Simulation summary

## hydrolytic Si–N scission mediated by aqueous NH3 in a Si(NH2)2F-N(SiH3)2 cluster representing silicon nitride, 3 added explicit waters, c(etchant) = 1 mol/L, along the associative path
ωB97M-V/C-PCM//B3LYP-D4 results
remark: this method missed its lab check
Gibbs energy of the fifth transition state relative to the separated reactants (Si-O forms, 25 °C): 58.2 kJ/mol
free energy of intermediate 5 (adduct) at 25 °C with respect to the separated reactants: -29.2 kJ/mol
Gibbs free energy of intermediate 6 (adduct) relative to the separated reactants at 25 °C: 43.9 kJ/mol
Gibbs energy of the seventh transition state relative to the separated reactants, H transfer, 25 °C: 48.9 kJ/mol
free energy of the seventh intermediate, an adduct, with respect to the isolated reactants at 25 °C: 37.2 kJ/mol
Gibbs energy of the eighth transition state relative to the separated reactants (Si-N breaks, 25 °C): 40.5 kJ/mol

## the aqueous cleavage of the Si-N bond of SiF2-NH in the ring SiF2NH(SiH2NH)3 (a cluster model of silicon nitride) by water (helped by H3PO4), 3 further explicit waters, etchant at 1 mol/L, associative path
r2SCAN-D4/SMD//B3LYP-D4 results
remark: this method missed its lab check; in ωB97M-V/SMD it lies below a neighboring minimum, so is no barrier from that side
G(TS5) − G(separated reactants) at 25 °C for the step with 2 H transfers: -27.5 kJ/mol
Gibbs energy of the sixth transition state relative to the separated reactants (3 H transfers, 25 °C): 6.1 kJ/mol

## aqueous SiF3-OSiH3 + OH⁻ reaction (Si–O cleavage, SiO2 cluster model), 4 added explicit waters, c(etchant) = 1 mol/L, along the associative path
DLPNO-CCSD(T)/CBS//B3LYP-D4 plus ωB97M-V/SMD solvation results
remark: this method missed its lab check
ΔG(TS5, Si-O breaking) at 25 °C relative to separated reactants: -17.9 kJ/mol
Gibbs energy ΔG of the post-reactive complex relative to the reactants at infinite separation (25 °C): -63.6 kJ/mol